Calculated properties

An O atom (bonded to 3 In and 1 Ga; 2.98 Å from the defect) at an O vacancy (charge +2; the missing O was bonded to 1 In, 1 Ga and 1 Zn; nearest metals Zn at 2.3 Å, In at 2.4 Å, Ga at 2.6 Å, In at 3.0 Å and In at 3.2 Å) in amorphous In-Ga-Zn oxide (In:Ga:Zn = 2:3:1) was studied in HSE06 on r²SCAN geometries (remark: such values missed their lab check; a learned potential made the glass; includes a lasting rearrangement of the glass), where its quadrupole coupling C_Q of ¹⁷O equals -1.29 MHz.
Within HSE06 on r²SCAN geometries, an O atom (bonded to 3 Ga and 1 Zn at 1.89 to 2.19 Å) in amorphous oxide with a metal composition of In:Ga:Zn = 1:4:1 (pristine structure from quench run 3) (remark: such values missed their lab check; a learned potential made the glass) is found to have a quadrupole coupling C_Q of ¹⁷O of 2.74 MHz.
Within r²SCAN, an O atom (bonded to 3 In; 2.35 Å from the defect) at an O vacancy (charge +2; the missing O was bonded to 4 In; nearest metals In at 2.1 Å, In at 2.3 Å, In at 2.5 Å, In at 2.6 Å and In at 3.3 Å) in amorphous In-Zn oxide (In:Zn = 2:1) (remark: such values missed their lab check; a learned potential made the glass) is found to have a quadrupole coupling C_Q of ¹⁷O of 4.90 MHz and a field-gradient asymmetry η of 0.77.
Within LAK on r²SCAN geometries, an O atom (bonded to 3 Ga; 2.50 Å from the defect) at interstitial H (charge -1; as H on metal; nearest metals Zn at 1.6 Å, Ga at 2.1 Å, Ga at 2.4 Å, Zn at 3.0 Å and Zn at 3.1 Å) in amorphous GaZnO_x (Ga/Zn = 1/1) (remark: such values missed their lab check; a learned potential made the glass; usually not the lowest form at this charge) is found to have a quadrupole coupling C_Q of ¹⁷O of 5.53 MHz.